gaseous GeMe3(tBu) (name: (tert-butyl)trimethylgermane) was studied in ωB97M-V without VV10//ωB97X-D3(BJ), where its permanent electric dipole moment equals 0.03 D.